{"compound": "(100) Ca6GeO8 surface", "space_group": "Fm-3m, cubic", "system": "O-terminated, with Ca4O2 beneath, from the bulk band edges", "method": "HSE06", "EA [eV]": 0.88}